Calculated properties

Within PBE+D3, monoclinic ordered Sn0.75Si0.25O2 (P2, no. 3) (remark: doubtful: it includes the strain energy of another functional's geometry) is found to have a mixing enthalpy with respect to Pbcn SnO2 and Pbcn SiO2 of 62.02 meV atom⁻¹.

Within DFT (LDA), a (110) slab of orthorhombic CoNiSi2 (Pmm2, no. 25) (d_slab = 6.6 Å) is found to have a DOS within ~0.2 eV of EF of 0.647 states/eV per atom and a largest atomic spin magnetic moment of 0.000 μB.

A (001) slab of simple cubic germanium (d_slab = 8.1 Å) was studied in DFT-PBE, where its DOS within ~0.2 eV of EF equals 0.623 states/eV per atom.

Within MACE-MPA-0 (machine-learned potential), a (100) slab of orthorhombic MnVO4 (Pmn21, no. 31) (d_slab = 4.3 Å) is found to have a specific surface energy of 0.79 J/m².

Within DFT-PBEsol, Au_Cu in cubic Mg3CuO4 (Pm-3m, no. 221) (1 in every 4 substituted) is found to have a unit-cell parameter a of 4.243 angstrom, a ⟨d⟩ from the doped site to its 6 NNs of 2.246 angstrom and a volume change per atom of 3.223 %.

An atomically thin sheet of ordered Ta0.5Nb0.5Te0.25Se1.75 was studied in DFT-PBEsol, where its unit-cell parameter a equals 6.899 angstrom, its b-axis length equals 11.95 angstrom, its avg. NN distance rNN equals 2.597 angstrom, its thickness excluding van der Waals radii equals 3.584 angstrom and its mean bond length at the Nb site for 6-fold coordination equals 2.605 angstrom.

The (110) surface of zinc-blende AlP (F-43m) (9.7 Å film) was studied in SCAN (remark: doubtful: it includes the strain energy of another functional's geometry), where its specific surface energy equals 1.07 J/m².

A sheet of In2TeSe (R3m) (3 layers) was studied in PBEsol+D3 (remark: doubtful), where its E_vac − E_CBM equals 4.45 eV.